{"compound": "KTi₉Ta₃C₈O₆", "space_group": "P31m, no. 157", "method": "r2SCAN", "density [g/cm³]": 5.88, "energy above competing phases [meV/atom]": 57, "cohesive energy [eV/atom]": 7.08, "states at Fermi level [per eV per atom]": 0.21}
{"compound": "La₂O₂(CO₃)", "space_group": "C2/c, no. 15", "system": "(20-1) surface", "method": "r2SCAN", "surface energy [J/m2]": 0.88}
{"compound": "Ca3Al2Te2O12", "space_group": "I41/acd", "method": "r2SCAN", "density [g/cm³]": 4.29, "energy above competing phases [meV/atom]": 40, "cohesive energy [eV/atom]": 5.21}
{"compound": "Ta2CSeS", "space_group": "P321", "method": "r2SCAN+rVV10", "formation energy [eV/atom]": -1.00}
{"compound": "RhAuSn₃", "space_group": "P3m1, no. 156", "method": "r2SCAN", "volume [Å³/atom]": 22.6}
{"compound": "CaTa₂O₄", "space_group": "Pmm2, no. 25", "method": "HSE06", "theoretical least direct gap [eV]": 2.33, "theoretical band gap with spin-orbit coupling [eV]": 1.85}
{"compound": "IrAl₂", "space_group": "Fm-3m, no. 225", "system": "(331) surface", "method": "r2SCAN", "work function [eV]": 4.45}
{"compound": "Sc₄InN₅", "space_group": "I4/m, no. 87", "method": "r2SCAN", "shear modulus [GPa]": 146, "Young's modulus [GPa]": 355}
{"compound": "Al₄Mo₅ReN₁₂", "space_group": "Amm2, no. 38", "method": "PBEsol", "shear modulus [GPa]": 193, "Young's modulus [GPa]": 471}
{"compound": "ThMn₂B₂C", "space_group": "I4/mmm, no. 139", "system": "(114) surface", "method": "r2SCAN", "work function [eV]": 3.48}
{"compound": "corundum-type V₂O₃", "space_group": "R-3c, no. 167", "system": "(0001) surface", "method": "r2SCAN", "surface energy [J/m2]": 1.57}
{"compound": "AlGeTe", "space_group": "R-3m, no. 166", "method": "r2SCAN+D4", "volume [Å³/atom]": 28.4}
{"compound": "Ni13Pd4Zn2In5N4", "space_group": "P4/mmm", "system": "neutral N vacancy, N-rich", "method": "r2SCAN", "formation energy [eV]": 0.47}
{"compound": "In₄AlAs₅", "space_group": "I-4, no. 82", "system": "(130) surface", "method": "r2SCAN", "surface energy [J/m2]": 0.78}
{"compound": "Hg4TeSeS2", "space_group": "I-42m", "method": "r2SCAN+rVV10", "formation energy [eV/atom]": -0.18}
{"compound": "Zn₁₅PbGe₈Si₈As₃₂", "space_group": "P-4, no. 81", "system": "no spin", "method": "r2SCANh", "volume [Å³/atom]": 22.3}
{"compound": "Tl₂TiF₆", "space_group": "P-3m1, no. 164", "system": "(10-12) surface", "method": "PBEsol", "surface energy [J/m2]": 0.12}
{"compound": "LiLaO₂", "space_group": "P2₁/c, no. 14", "method": "r2SCAN", "volume [Å³/atom]": 13.1}
{"compound": "TiNb₂S₉", "space_group": "P2₁/m, no. 11", "method": "HSE06", "theoretical least direct gap [eV]": 1.18}
{"compound": "V₂P₄S₁₃", "space_group": "P-1, no. 2", "method": "r2SCAN+rVV10", "largest atomic moment [μB]": 1.71, "magnetisation [T]": 0.00, "lead of parallel spins over the best other order [meV per magnetic atom]": -1}
{"compound": "NaLiCd₂Al₂F₁₂", "space_group": "P312, no. 149", "method": "r2SCAN+rVV10", "theoretical least direct gap [eV]": 5.94}
{"compound": "Hf₆Pd₁₆Ga₇", "space_group": "Fm-3m, no. 225", "method": "r2SCAN", "shear modulus [GPa]": 58, "Young's modulus [GPa]": 156}
{"compound": "SnGeClF₃", "space_group": "P2₁3, no. 198", "method": "r2SCAN+rVV10", "volume [Å³/atom]": 18.0}
{"compound": "YZnF₅", "space_group": "C2/c, no. 15", "method": "PBE0", "formation energy [eV/atom]": -3.52}